an O vacancy near the interface of Al2O3 on Al0.25Ga0.75N(0001), 0.8 Å into the amorphous Al2O3 from interface 1, the Ga face, (0001), of Al0.25Ga0.75N against Al2O3, total charge 0, reaction: the O vacancy + H2 → 2 H on its cations; RPBE (remark: one path at one site in one model; an end point may not be fully relaxed; more than one step, with one saddle converged; the path dips below its end; the products have a lower arrangement; not checked against measurements); back-reaction barrier, E_b,rev: 0.75 eV
α-cristobalite SiO2(101) surface with a single-silanol density of 4.9 nm⁻², reaction O-Hf(NEtMe)3* + H2Se → O-Hf(NEtMe)2(SeH)* + HNEtMe (co-reactant's ligand exchange; following O-H* + Hf(NEtMe)4 → O-Hf(NEtMe)3* + HNEtMe; the grafted Hf is bonded to one O and one OH of the surface), 1.63 nm² cell; RPBE//r²SCAN+rVV10 (remark: r2SCAN+rVV10 missed its lab check on barriers; a lower path may exist; other bonds change too); E_b,rev referenced to the adsorbed products: 0.27 eV
Si0.5Ge0.5(100) 2×1 with a single F bonded to each dimer atom, etch step F(g) → F (on its neighbour Ge), with none of the surface's bonds parted (the first reaction of F• near the Ge-Ge back bond of (*Ge)GeF3; once the site has reacted with 2 F2), 1.22 nm² cell; rev-vdW-DF2//r²SCAN+rVV10 (remark: r2SCAN+rVV10 missed its lab check on barriers; a barrierless path may exist; a lower path may exist; another bond may react more easily; its electronic state is in doubt; one random arrangement of the alloy; semilocal DFT tends to lower or remove radicals' barriers; the etchant has already bound at the start; the product is barely a minimum; the saddle covers only part of the step; the saddle may be that of another motion); transition-state energy relative to the final state, E_TS − E_FS: -0.02 eV
dimer-reconstructed Si(100)-(2×1) surface with each dimer atom capped by one F, etch step F2(g) → F (on a further Si and a further Si) + F (on a further Si), with the surface's Si-Si parted (the first reaction of F2 near the Si-Si back bond of (*Si)SiF3; once the site has reacted with 2 F2; Ge in place of one of the site's Si neighbours), 1.18 nm² cell; HSE06-D3(BJ)//r²SCAN+rVV10 (remark: r2SCAN+rVV10 missed its lab check on barriers; a ligand bridges two atoms, which the equation doesn't show; another bond may react more easily; the saddle may be that of another motion); transition-state energy relative to the final state, E_TS − E_FS: 5.55 eV
a Ga dangling bond (backed by two As and one O) near the interface of Al2O3 on Ga-terminated GaAs(001), 0.8 Å into the GaAs from interface 1, the upper cation-terminated (001) face of GaAs against Al2O3, total charge +1, reaction: Ga-H → bare Ga + H in a nearby bond; DFT (r2SCAN) (remark: one path at one site in one model; the bonds that change differ from those named; the products have a lower arrangement; not checked against measurements); back-reaction barrier, E_b,rev: 0.18 eV
unsaturated bond on a Ge atom bonded to three other Ge atoms, close to the interface of SiO2 on Ge(001), 0.7 Å into the Ge from interface 1, total charge +1, reaction: Ge-H + H on an anion → bare Ge + H2; HISS (remark: one path at one site in one model; not checked against measurements); back-reaction barrier, E_b,rev: 0.38 eV
otherwise clean (001) surface of GaAs in the β2(2×4) structure, reaction AsH2* + H* → AsH* + H2(g) (elimination from an adsorbed fragment; the group's H leaves with the other site's H) at a threefold atom at the trench's edge and the dimer atom that it bears (Ga-AsH2 and As-H), 2.55 nm² cell; r²SCAN+rVV10 (remark: not checked against measurements; the path's product lies well above the lowest); E_b,rev referenced to the adsorbed products: 0.17 eV
Si4O5N2 layer on Si(001), Si dangling bond (backed by three Si, a model of the Pb1 centre) near the interface, 1.0 Å into the Si from interface 2, total charge 0, reaction: Si-H → bare Si + H on a nearby anion; DFT (r2SCAN) (remark: one path at one site in one model; the end is hardly a minimum; the same calculation in HSE06 missed its lab check); back-reaction barrier, E_b,rev: 0.01 eV; ΔE_rxn: 1.90 eV
SiO2 on Si(001) (model 2), Si dangling bond (backed by three Si, a centre of the Pb family) near the interface, 1.2 Å into the Si from interface 2, total charge 0, reaction: Si-H + H′2 → Si-H′ + HH′; HISS (remark: one path at one site in one model; the same calculation in HSE06 missed its lab check); back-reaction barrier, E_b,rev: 2.73 eV
near-interface O vacancy in HfSiO4/Si(001), 0.4 Å into the amorphous HfSiO4 from interface 1, the upper (001) face of Si against HfSiO4, total charge +1, reaction: H in the O vacancy → the vacancy + H on a nearby anion; DFT (r2SCAN) (remark: one path at one site in one model; the products have a lower arrangement; not checked against measurements); back-reaction barrier, E_b,rev: 0.34 eV; ΔE_rxn: 1.56 eV
chlorinated (110) face of rutile-phase TiO2 carrying 2.6 terminally bound and 2.6 bridge-bonded chlorine atoms per nm², etch step *TiCl2 + HCl(g) → *TiCl2-Cl + H (on 1 O) (HCl splitting its H-Cl bond), at a site where one Ti atom starts bonded to O at 1.83, O at 1.84, O at 1.96, O at 2.01, Cl at 2.47, Cl at 2.50 Å, 1.15 nm² cell; RPBE//r²SCAN+rVV10 (remark: not checked against measurements; a higher saddle may lie on the way; includes the strain of a crowded layer; other bonds change too; sensitive to the slab's thickness; the product isn't quite the equation's; the saddle covers only a later part of the step; the saddle covers only part of the step); transition-state energy relative to the final state, E_TS − E_FS: 0.64 eV
clean IrO2(110), etch step CF4(g) → CF3 (on 1 Ir and 1 O) + F (on 1 Ir) (CF4 breaking its C-F bond), 1.20 nm² cell; rev-vdW-DF2//r²SCAN+rVV10 (remark: not checked against measurements; a structure isn't fully relaxed; its electronic state is in doubt); transition-state energy relative to the final state, E_TS − E_FS: 2.89 eV
V_O near the a-Al2O3/a-InGaZnO4 interface, 0.4 Å into the amorphous Al2O3 from interface 2, total charge 0, reaction: the O vacancy + H2 → 2 H on its cations; hybrid DFT (HSE06) (remark: one path at one site in one model; the H2 is bound to the site; not checked against measurements); back-reaction barrier, E_b,rev: 0.96 eV
•N≡Ga2Al center near the Si3N4 interface with polar Al0.25Ga0.75N surfaces, 1.0 Å into the Al0.25Ga0.75N from interface 2, the N face, (000-1), of Al0.25Ga0.75N against Si3N4, total charge +1, reaction: N-H + H on an anion → bare N + H2; hybrid DFT (HSE06) (remark: one path at one site in one model; the bonds that change differ from those named; the end was held apart, and is no minimum; the H2 is bound to the site; a doubtful saddle; no saddle lies above both ends; more than one step, with one saddle converged; a lower spin state wasn't relaxed; not checked against measurements); back-reaction barrier, E_b,rev: 0.00 eV
Ti(0001) with a terrace F coverage of 7.6 nm⁻², etch step *TiF + *F → TiF2(g) (the Ti is an adatom, and takes F from the terrace), 1.19 nm² cell; rev-vdW-DF2//r²SCAN+rVV10 (remark: not checked against measurements; its electronic state is in doubt; r2SCAN+rVV10's magnetism here may be an artefact); reverse barrier height referenced to the adsorbed products: 0.22 eV
threefold-coordinated Si atom with one dangling bond and three C neighbours, near the interface between SiO2 and the polar (0001) and (000-1) faces of 4H-SiC (model no. 3), 0.6 Å into the 4H-SiC from interface 1, the Si face, (0001), of 4H-SiC against SiO2, total charge +1, reaction: Si-H + H on an anion → bare Si + H2; DFT (r2SCAN) (remark: one path at one site in one model; the same calculation in HSE06 missed its lab check); back-reaction barrier, E_b,rev: 0.47 eV
O dangling bond (backed by one Si) near the interface of SiO2 on Si0.75Ge0.25(001) strained to Si, 5.3 Å into the amorphous SiO2 from interface 1, total charge 0, reaction: O-H + H′2 → O-H′ + HH′; RPBE (remark: one path at one site in one model; the products have a lower arrangement; the same calculation in HSE06 missed its lab check); back-reaction barrier, E_b,rev: 2.78 eV
V_O near the a-HfO2/a-In3GaZn2O8 interface, 1.2 Å into the amorphous In3GaZn2O8 from interface 1, total charge +1, reaction: H in the O vacancy → the vacancy + H on a nearby anion; hybrid DFT (HSE06) (remark: one path at one site in one model; the products have a lower arrangement; not checked against measurements); back-reaction barrier, E_b,rev: 0.76 eV; ΔE_rxn: 0.13 eV
a Ge dangling bond (backed by three O) near the interface of nitrided GeO2 on Ge(001), 5.1 Å into the amorphous GeO2 from interface 1, total charge 0, reaction: Ge• + H2 → Ge-H + H; HISS (remark: one path at one site in one model; the end was held apart, and is no minimum; a doubtful saddle; no saddle lies above both ends; not checked against measurements); back-reaction barrier, E_b,rev: 0.00 eV
Si(001)-2×1 with H background coverage around the reaction site and one Ga atom just beneath that site, reaction Ge2H6(g) → GeH3* + GeH3* (dissociative adsorption) at the two atoms of one dimer (bare Si and bare Si), 2.36 nm² cell; HSE06-D3(BJ)//r²SCAN+rVV10 (remark: r2SCAN+rVV10 missed its lab check on barriers; other bonds change too; the product isn't quite the equation's); reverse barrier height E_b,rev: 0.84 eV
Si2N• center near the Si3N4/Si(001) interface, 3.3 Å into the amorphous Si3N4 from interface 1, total charge 0, reaction: N• + H2 → N-H + H; hybrid DFT (HSE06) (remark: one path at one site in one model; the bonds that change differ from those named; an end point may not be fully relaxed; more than one step, with one saddle converged; the path dips below its end; not checked against measurements); back-reaction barrier, E_b,rev: 0.43 eV
regular Ga-O bond near the a-Al2O3/a-InGa3Zn2O8 interface, 0.9 Å into the amorphous InGa3Zn2O8 from interface 2, total charge 0, reaction: Ga-O + H2O → Ga-OH + H-O; HISS (remark: one path at one site in one model; not checked against measurements); back-reaction barrier, E_b,rev: 0.89 eV
threefold-coordinated Ge with two Si and one Ge neighbours and an unpaired dangling bond, near SiO2 on relaxed Si0.25Ge0.75(001), 1.4 Å into the Si0.25Ge0.75 from interface 1, total charge +1, reaction: Ge-H + H in a bond of the channel → bare Ge + H2; DFT (r2SCAN) (remark: one path at one site in one model; the same calculation in HSE06 missed its lab check); back-reaction barrier, E_b,rev: 0.88 eV
a Ga dangling bond (backed by two As and one O) near the interface of Al2O3 on cation-terminated In0.5Ga0.5As(001), 0.5 Å into the In0.5Ga0.5As from interface 2, the lower cation-terminated (001) face of In0.5Ga0.5As against Al2O3, total charge +1, reaction: Ga-H → bare Ga + H in a nearby bond; DFT (r2SCAN) (remark: one path at one site in one model; the bonds that change differ from those named; the products have a lower arrangement; not checked against measurements); back-reaction barrier, E_b,rev: 0.22 eV